{"compound": "LaYNb2O8", "space_group": "C2, No. 5", "system": "Ti_Nb defect (site 2 of 2), 1/4 substitution", "method": "DFT (PBEsol)", "unit-cell edge length a [Å]": 7.088, "unit cell dimension b [Å]": 11.16, "c [Å]": 5.066, "⟨d_NN⟩ (dopant site, 4-fold coordination) [Å]": 1.867, "change in average atomic volume [%]": -0.762}
{"compound": "CaRhO3", "space_group": "Cmcm", "system": "N substituting for O (4-fold site), 5.56% N", "method": "DFT (r2SCAN)", "unit-cell edge length a [Å]": 3.117, "unit cell dimension b [Å]": 9.819, "c [Å]": 7.287, "⟨d_NN⟩ (dopant site, 2-fold coordination) [Å]": 1.803, "change in average atomic volume [%]": 0.036}
{"compound": "Ga2Al3As4Sb", "space_group": "Cm, No. 8", "method": "DFT (PBE)", "unit-cell edge length a [Å]": 7.147, "unit cell dimension b [Å]": 4.126, "c [Å]": 17.01}
{"compound": "Co2CuAl", "space_group": "C2/c, No. 15", "method": "DFT (PBEsol)", "unit-cell edge length a [Å]": 8.654, "unit cell dimension b [Å]": 5.022, "c [Å]": 4.440, "ρ_calc [g/cm^3]": 7.689, "average nearest-neighbor distance ⟨d_NN⟩ [Å]": 2.461, "conventional-cell β [degrees]": 111.1}